Simulation summary

According to DFT (r2SCAN), a Zn atom (bonded to 4 O; 3.55 Å from the defect) at an O vacancy with one H 3.4 Å away (charge -1; as H on metal; the missing O was bonded to 4 Zn; the metals nearest to the vacant site are In at 1.8 Å, Zn at 1.9 Å, Zn at 1.9 Å, Zn at 2.7 Å and Zn at 3.1 Å) in amorphous In-Zn oxide (In:Zn = 1:3) (remark: such values missed their lab check; a learned potential made the glass; it may ionize in a larger cell; metals trap two of the electrons, and in HSE06 such forms are almost never as stable as charge +1) has a ⁶⁷Zn quadrupole coupling constant (C_Q) of 25.4 MHz and an EFG asymmetry parameter η of 0.60.
According to DFT (LDA), (B, Y)-codoped w-AlN with B on 8.33% and Y on 8.33% of cation sites (zero external stress, single Al40B4Y4N48 SQS cell, concerted ferroelectric switching via layered hexagonal geometry) has a switched charge density along c divided by two (Ps) of 132.5 μC/cm².